Computed values

Crystal; System; Theory; Remark; XPS chemical shift ΔE_b of the Ga 2p level relative to its mean in the defect-free film [eV]
low-density amorphous structure of InGaZnO4 at 4.75 grams per cubic centimetre; "Ga atom (with a share of the trapped electrons; neighbours O at 1.87, 1.88 and 1.89 Å; nearest metal In at 2.70 Å; 1.62 Å from the defect) at an O vacancy (charge 0; the missing O was bonded to 2 In and 1 Ga; nearest metals Ga at 1.6 Å, In at 1.8 Å, In at 2.4 Å, Ga at 3.4 Å and In at 3.6 Å)"; r2SCAN ΔSCF; "not checked against measurements; a learned potential made the glass"; -0.22